| compound | space group | system | method | remark | E_form [eV] |
|---|---|---|---|---|---|
| hexagonal ordered NbS0.5Se1.5 | P-6m2, hexagonal | neutral S vacancy, pure-element reservoirs, 36-atom supercell | r2SCAN+D3(BJ) | - | 2.37 |
| orthorhombic CdCaBaSb2 | Cmc2_1, orthorhombic | neutral native Cd interstitial, pure-element reservoirs, 30-atom supercell | r2SCAN+D3(BJ)-ATM | doubtful: it includes the strain energy of another functional's geometry | 1.15 |
| trigonal Sn3In3Au3Pd | P3m1, trigonal | neutral Pd antisite on the Sn site (6-fold site), pure-element reservoirs, 30-atom supercell | r2SCAN+rVV10 | - | 0.45 |
| cubic Zn4IrY | F-43m, cubic | neutral Ir antisite on the Zn site, pure-element reservoirs, 24-atom supercell | r2SCAN | - | 0.98 |
| rhombohedral Sr3SeF3 | R-3, rhombohedral | neutral native Se interstitial, pure-element reservoirs, 28-atom supercell | r2SCAN+D3(BJ)-ATM | doubtful: it includes the strain energy of another functional's geometry | -5.19 |
| triclinic Pt4S2Se3Te3 | P1, triclinic | neutral Te antisite on the Pt site (next to 2 S and 4 Te), pure-element reservoirs, 24-atom supercell | r2SCAN | doubtful: it includes the strain energy of another functional's geometry | 2.28 |
| monoclinic Cu3Pd7 | C2/m, monoclinic | neutral Pd vacancy (site 2 of 4), 30-atom supercell, Pd-rich conditions | BEEF-vdW | doubtful: it includes the strain energy of another functional's geometry | 0.89 |
| triclinic Ga7NP2As4 | P1, triclinic | neutral Ga vacancy (site 3 of 7), pure-element reservoirs, 28-atom supercell | MACE-MPA-0 (machine-learned potential) | - | 2.63 |
| hexagonal InLaSr | P6_3/mmc, hexagonal | neutral In antisite on the Sr site, pure-element reservoirs, 36-atom supercell | HSE06 | doubtful: it includes the strain energy of another functional's geometry | -0.19 |
| trigonal Zr2N2Te | P-3m1, trigonal | neutral N vacancy, pure-element reservoirs, 30-atom supercell | r2SCAN | - | 3.22 |
| monoclinic Ga4InNAs4 | Cm, monoclinic | neutral As vacancy (site 4 of 4), pure-element reservoirs, 30-atom supercell | r2SCAN+D3(BJ) | - | 2.78 |
| monoclinic GaNi2S3 | Cc, monoclinic | neutral Ga antisite on the Ni site (site 2 of 2), pure-element reservoirs, 36-atom supercell | HSE06 | doubtful: it includes the strain energy of another functional's geometry | -1.37 |
| TiNb2WC2 | Pm | neutral Ti interstitial, 24-atom cell, from the pure elements | r2SCAN+SOC | doubtful: it includes the strain energy of another functional's geometry | 5.13 |
| orthorhombic Al3Ga5AsSb7 | Pmm2, orthorhombic | neutral Ga vacancy (site 2 of 3), pure-element reservoirs, 32-atom supercell | LDA | doubtful: it includes the strain energy of another functional's geometry | 2.07 |
| trigonal SnRhLu | P31m, trigonal | neutral Lu vacancy, pure-element reservoirs, 27-atom supercell | r2SCAN | - | 3.64 |
| hexagonal CoFeSi | P-62m, hexagonal | neutral Fe vacancy, pure-element reservoirs, 27-atom supercell | MS-PBEl | doubtful: it includes the strain energy of another functional's geometry | 1.77 |
| orthorhombic CaH2F4 | Fddd, orthorhombic | neutral F vacancy, pure-element reservoirs, 28-atom supercell | HSE06 | - | 6.52 |
| AuCu3-type lanthanum tristannide | - | neutral native Sn interstitial, 32-atom supercell, Sn-rich conditions | r2SCAN | doubtful: it includes the strain energy of another functional's geometry | 2.21 |
| trigonal BiNb2K3O9 | P-3m1, trigonal | neutral K vacancy (site 2 of 2), pure-element reservoirs, 30-atom supercell | r2SCAN | - | 5.04 |
| Cr4GeSe8 | F-43m | neutral Ge-on-Se antisite (3-fold site), 26-atom cell, from the pure elements | LDA | doubtful: it includes the strain energy of another functional's geometry | 2.32 |
| gersdorffite-P213 (nickel arsenide sulfide) | - | neutral S vacancy, pure-element reservoirs, 24-atom supercell | MACE-MPA-0 (machine-learned potential) | - | 1.89 |
| orthorhombic Al3Cu2Sr | Cmcm, orthorhombic | neutral native Cu interstitial, pure-element reservoirs, 24-atom supercell | HSE06 | doubtful: it includes the strain energy of another functional's geometry | 1.65 |
| tetragonal ordered Si0.5Ge0.5 | P4_122, tetragonal | neutral Si antisite on the Ge site, 64-atom supercell, Si-rich conditions | LDA | doubtful: it includes the strain energy of another functional's geometry | 0.05 |
| rhombohedral WSn3Cd3O12 | R3, rhombohedral | neutral native O interstitial, pure-element reservoirs, 38-atom supercell | vdW-DF2 | doubtful: it includes the strain energy of another functional's geometry | 1.98 |
| monoclinic In4La3Mg2 | C2/m, monoclinic | neutral La vacancy (site 2 of 2), pure-element reservoirs, 36-atom supercell | SevenNet-0 (machine-learned potential) | - | 1.57 |
| hexagonal Ca3Sr3As4P2 | P-62m, hexagonal | neutral Ca antisite on the Sr site, pure-element reservoirs, 36-atom supercell | LAK | doubtful: it includes the strain energy of another functional's geometry | -0.01 |
| monoclinic Y4SbAsSe2 | P2/m, monoclinic | neutral As antisite on the Se site (site 1 of 2), pure-element reservoirs, 32-atom supercell | PBEsol | - | 0.56 |
| orthorhombic ordered Sc7Hf0.5Ti0.5 | Amm2, orthorhombic | neutral native Ti interstitial, pure-element reservoirs, 32-atom supercell | PBEsol | - | 1.11 |
| trigonal Sn2TaSSe5 | P3m1, trigonal | neutral S antisite on the Se site (site 2 of 5), pure-element reservoirs, 36-atom supercell | HSE06+D3(BJ) | doubtful: it includes the strain energy of another functional's geometry | -0.26 |
| triclinic VTi4ZrN6 | P1, triclinic | neutral Ti vacancy (site 3 of 4), pure-element reservoirs, 36-atom supercell | mBEEF | doubtful: it includes the strain energy of another functional's geometry | 2.56 |
| rhombohedral ordered SnS0.5Se0.5 | R3m, rhombohedral | neutral S antisite on the Se site, pure-element reservoirs, 28-atom supercell | LDA | doubtful: it includes the strain energy of another functional's geometry | -0.07 |
| Co3AuSb12 | R-3 | neutral Co-on-Sb antisite (next to 2 Co), 32-atom cell, from the pure elements | r2SCAN | - | 1.74 |